Computed values

At the LDA level, gadolinium-doped wurtzite GaN (41.7% of cation sites) (relaxed lattice parameters and positions (zero stress), one Ga28Gd20N48 SQS, no configurational averaging) (remark: not checked against measurements) shows a longitudinal sound speed along c at open circuit of 5.49 km/s.
At the r2SCAN level, Mg and Ti co-doped wurtzite AlN (16.7% and 16.7% of cation sites, respectively) ((0001) film, -3% epitaxial strain, one Al32Mg8Ti8N48 SQS supercell) (remark: not checked against measurements) shows a longitudinal sound speed along c at open circuit of 10.22 km/s.
At the PBEsol level, yttrium-doped wurtzite GaN (16.7% of cation sites) ((0001) film, +2% epitaxial strain, one Ga40Y8N48 SQS supercell) (remark: not checked against measurements) shows a longitudinal sound speed along c at open circuit of 6.78 km/s.
At the HSE06 level, wurtzite Al0.67Sc0.33N alloyed with Ti at 2.08% of the metal sites and C at 2.08% of the non-metal sites (relaxed lattice parameters and positions (zero stress), one Al31Sc16TiCN47 SQS, no configurational averaging) shows a longitudinal sound speed along c at open circuit of 8.73 km/s.
At the r2SCAN+rVV10 level, Ca and V co-doped wurtzite AlN (16.7% and 8.33% of cation sites, respectively) (relaxed lattice parameters and positions (zero stress), one Al36Ca8V4N48 SQS, no configurational averaging) shows a longitudinal sound speed along c at open circuit of 9.27 km/s.
According to r2SCAN, Mg and Ti co-doped wurtzite AlN (8.33% and 8.33% of cation sites, respectively) ((0001) film, -3% epitaxial strain, one Al40Mg4Ti4N48 SQS supercell) (remark: not checked against measurements) has a longitudinal sound speed along c at open circuit of 10.95 km/s.
At the HSE06 level, Al0.67Sc0.33N (wurtzite, anion-site occupancy: C 4.17%, O 4.17%) (relaxed lattice parameters and positions (zero stress), one Al32Sc16C2N44O2 SQS, no configurational averaging) shows a longitudinal sound speed along c at open circuit of 8.84 km/s.
According to r2SCAN+rVV10, Zn and Si co-doped wurtzite GaN (12.5% and 12.5% of cation sites, respectively) (relaxed lattice parameters and positions (zero stress), one Ga36Zn6Si6N48 SQS, no configurational averaging) (remark: not checked against measurements) has a longitudinal sound speed along c at open circuit of 8.26 km/s.
According to r2SCAN, wz-AlN with Si and compensating vacancies on 6.25% and 2.08% of the cation lattice sites, respectively ((0001) film, 0% epitaxial strain, one Al44Si3N48 SQS supercell) (remark: not checked against measurements) has a longitudinal sound speed along c at open circuit of 11.08 km/s.
At the LDA level, wurtzite AlN alloyed with Be at 4.17% of the metal sites and O at 4.17% of the non-metal sites (relaxed lattice parameters and positions (zero stress), one Al46Be2N46O2 SQS, no configurational averaging) shows a longitudinal sound speed along c at open circuit of 10.97 km/s.
At the r2SCAN+rVV10 level, indium-doped wurtzite Al0.67Sc0.33N (8.33% of cation sites) (relaxed lattice parameters and positions (zero stress), one Al28Sc16In4N48 SQS, no configurational averaging) shows a longitudinal sound speed along c at open circuit of 8.27 km/s.
According to HSE06, scandium-doped wurtzite AlN (25% of cation sites) (relaxed lattice parameters and positions (zero stress), one Al36Sc12N48 SQS, no configurational averaging) has a longitudinal sound speed along c at open circuit of 9.37 km/s.
According to r2SCAN+rVV10, wurtzite GaN with Sc on 25% of the cation sites, with the dopants confined to every second basal plane (stress-free, Ga36Sc12N48 cell) (remark: not checked against measurements) has a longitudinal sound speed along c at open circuit of 7.55 km/s.
At the r2SCAN level, gadolinium-doped wurtzite GaN (16.7% of cation sites) ((0001) film, +3% epitaxial strain, one Ga40Gd8N48 SQS supercell) (remark: not checked against measurements) shows a longitudinal sound speed along c at open circuit of 6.59 km/s.
At the LDA level, indium-doped wurtzite GaN (16.7% of cation sites) ((0001) film, -2% epitaxial strain, one Ga40In8N48 SQS supercell) (remark: not checked against measurements) shows a longitudinal sound speed along c at open circuit of 7.89 km/s.
According to LDA, wz-GaN with Ge and compensating vacancies on 18.8% and 6.25% of the cation lattice sites, respectively (relaxed lattice parameters and positions (zero stress), one Ga36Ge9N48 SQS, no configurational averaging) (remark: not checked against measurements) has a longitudinal sound speed along c at open circuit of 7.76 km/s.